Na₃SF (Pm3̄m, cubic) was studied in r2SCAN, where its median optical transition energy equals 7.286 eV.

antimony sulfide (R3̄c, rhombohedral) (external pressure of 1 GPa) was studied in TM, where its median optical transition energy equals 3.599 eV.

CdI₃ (C2, monoclinic) ((100) plane strained biaxially by +0.8%) was studied in r2SCAN+rVV10, where its median optical transition energy equals 5.320 eV.

Within PBEsol, LuInC₃N₆ (R3, rhombohedral) is found to have a median optical transition energy of 6.359 eV and a hole effective mass mh* harmonically averaged over directions of 1.481 m_e.

Within r2SCAN+rVV10, Bi₃GaS₃Te₃ (Pm, monoclinic) (ε_biax = +2.4% in the (001) plane, all other strains zero) is found to have a median optical transition energy of 3.109 eV, an E_strain of 8.406 meV/atom and an average in-plane stress (σxx + σyy)/2 (tensile > 0) of 1.838 GPa.

Ga₆PAs₅ (R3, rhombohedral) was studied in HSE06+BSE, where its median optical transition energy equals 4.022 eV.

Within HSE06+BSE, LiLuH₄ (I4₁/a, tetragonal) is found to have a median optical transition energy of 5.699 eV.

Within r2SCAN+rVV10, Zr₂HfS₂Se₄ (P3m1, trigonal) ((0001) plane strained biaxially by -0.75%) is found to have a median optical transition energy of 3.390 eV, an E_strain of 1.412 meV/atom and an average in-plane stress (σxx + σyy)/2 (tensile > 0) of -1.174 GPa.